Computed values

At the PBEsol level, rutile TiO2 with 2 Al for Ti and 1 O vacancy in 16 formula units (lowest arrangement found, (100) film at -2% biaxial strain, space group Cm, the ideal rutile cell's axes) (remark: not checked against measurements; the rutile cell can't hold a distortion that may lower it; undoped rutile TiO2 comes out much too soft; includes local shifts around the defects) shows a mean Ti polar displacement ⟨ua⟩ of 0.038 Å, an average Ti polar off-centering along b of 0.034 Å and an average Ti polar off-centering along c of 0.000 Å.